DFT results

r2SCAN run on Mg2CrCo3S8 (space group R-3m), neutral Cr-on-Co antisite defect, supercell size: 28 atoms (remark: not the ground state) finished: M_tot per cell = 9 μ_B, largest local magnetic moment (spin contribution) = 2.836 μ_B
HISS run on BaGdAuSe3 (space group Cmcm), neutral Se-site vacancy (next to 2 Au, 2 Ba and 2 Gd), supercell size: 36 atoms finished: M_tot per cell = 42 μ_B, largest local magnetic moment (spin contribution) = 7.030 μ_B
TASK run on ilmenite-type LiNbO3, substitutional Zn on the Nb site, x_Zn = 25% finished: M_tot per cell = 3 μ_B, largest local magnetic moment (spin contribution) = 0.822 μ_B
LDA run on Al3PAs2 (space group Imm2), substitutional Ti on the Al site (next to 2 As and 2 P), substituted fraction x = 1/15 finished: M_tot per cell = 1 μ_B, largest local magnetic moment (spin contribution) = 0.999 μ_B
r2SCAN run on Sn3Br2I4 (space group P-3m1), Se substituting for Br, 25% Se (remark: doubtful: the moment doesn't fit the electron count, so bands are partly filled on this k-mesh) finished: M_tot per cell = 0.518 μ_B, largest local magnetic moment (spin contribution) = 0.220 μ_B
r2SCAN+D3(BJ) run on Mg2Zn5S6Se (space group R3m), In substituting for Zn (site 5 of 5), 1 in 15 (remark: doubtful: the moment doesn't fit the electron count, so bands are partly filled on this k-mesh) finished: M_tot per cell = 0.875 μ_B, largest local magnetic moment (spin contribution) = 0.231 μ_B
r2SCAN+rVV10 run on lanarkite-type Pb2MoO5, substitutional F on the O site (site 3 of 4), substituted fraction x = 1/20 finished: M_tot per cell = 1 μ_B
PBEsol run on Ni2Mn3O8 (space group C2/m), Cu substituting for Ni, 1 in 8 finished: M_tot per cell = 21 μ_B, largest local magnetic moment (spin contribution) = 2.406 μ_B